First-principles data

Bi2CuSnS5 (space group Cmc21), (001) surface, ending in S over CuSn and, on the other side, ending in S over Bi
functional: r2SCAN meta-GGA
surface energy averaged over both terminations: 0.29 J m⁻²
mean direction-averaged surface stress (tensile positive): 0.0 N/m

ZnInGaO4 (space group R3m, rhombohedral), substitutional iron on the gallium site
functional: HSE06 hybrid DFT
zero-phonon line energy E_ZPL for capture of an electron by the defect with charge +1: 2.39 eV
lattice reorganization energy λ (e⁻ capture, initial q = +1): 0.97 eV
mean phonon energy ħω for electron capture at q = +1: 82 meV
lower bound on the Huang–Rhys factor S for electron capture in charge state +1: 11.7
classical energy barrier to non-radiative electron capture by the defect in charge state +1: 0.53 eV
luminescence peak if a centre of charge +1 captures an electron radiatively: 1.43 eV

La2Zr2O7 (space group C2/m, monoclinic), interstitial lanthanum, under the most favorable growth conditions for the defect
functional: r2SCAN with HSE06 band edges
remark: further charges may be stable
formation energy (charge -3, Fermi level at VBM): 20.69 eV

MoSeS (space group P-3m1, trigonal), substitutional rhenium on the molybdenum site
functional: r2SCAN+rVV10 with HSE06 band edges
emission linewidth at 300 K for hole capture by the 0 charge state: 0.19 eV

Hg0.733Ti0.267Se (space group F-43m, cubic), randomly mixed alloy
functional: r2SCAN+rVV10
remark: The cell didn't keep the structure that is given, since its atoms moved up to 1.5 Å from their sites, so its values are those of a distorted form
avg. interatomic distance for bonded Hg–Se pairs: 2.73 angstrom
avg. interatomic distance for bonded Ti–Se pairs: 2.52 angstrom

MnV3(PO4)4 (space group Pm, monoclinic), (0 0 1)-oriented surface, top layer O, then P and O
functional: r2SCAN meta-GGA
electron work function: 7.92 eV

Ba2Sn0.722Zr0.278O4 (space group I4/mmm, tetragonal), randomly mixed alloy
functional: r2SCAN meta-GGA
ΔE_f: -2.83 eV per atom

Ca3Cu2Al7 (space group R-3m), (10-11) surface, ending in half a plane of Ca over Al, Ca and Cu
functional: r2SCAN meta-GGA
surface energy: 1.07 J m⁻²

α-Al2O3 (space group R-3c), La on Al's site next to interstitial H
functional: PBE0
remark: the host may rearrange around La_Al–H_i(+3)
pair binding energy ((La_{Al}-H_{i})^••• formed from La_{Al}^•• + H_{i}^•, positive means attraction): -0.15 eV

LaInGeS4 (space group P2_1, monoclinic), antisite lanthanum on the indium sublattice
functional: r2SCAN+rVV10 with HSE06 band edges
remark: further charges may be stable
transition level (+2/0) above E_v: 1.14 eV
transition level (+2/0) below E_c: 1.03 eV

EuGa (space group C2/m, monoclinic), (1 0 0)-oriented surface, top layer Eu, then Eu and 2 Ga
functional: r2SCAN meta-GGA
mean tensile surface stress (τ_11 + τ_22)/2: 0.4 N/m

Ti3SnO8 (space group Immm, orthorhombic), vacancy on the titanium sublattice, Wyckoff site 2a, x = 0, y = 0, z = 0
functional: r2SCAN with HSE06 band edges
remark: further charges may be stable; By its imaginary polar vibration the perfect crystal would distort at 0 K, and these numbers are for the undistorted form
transition level (+1/-4) above E_v: 1.01 eV
transition level (+1/-4) below E_c: 2.37 eV

8H-SiC, C_Si–Si_C double antisite, charge: 0
functional: r2SCAN meta-GGA
ΔE for site exchange of a nearby atom pair: 6.01 eV

TaRu7 (space group P-6m2), (0001) surface, ending in 4 Ru over TaRu3
functional: r2SCAN meta-GGA
electron work function: 4.71 eV

CsCdAsSe3 (space group P2_1/c, monoclinic), substitutional erbium on the cadmium site
functional: HSE06 hybrid DFT
remark: 4f levels left out
transition level (+1/-1) above E_v: 1.73 eV
transition level (+1/-1) below E_c: 1.10 eV

La4As2O3S6 (space group Iba2, orthorhombic), (1 0 0)-oriented surface, top layer AsS, then S, S and La, from the bulk band edges
functional: r2SCAN meta-GGA
VBM depth below vacuum: 6.64 eV